Ni2Rh3Hg2Zn3Al (I4mm) was studied in r2SCAN, where its volume per atom equals 14 Å³/atom.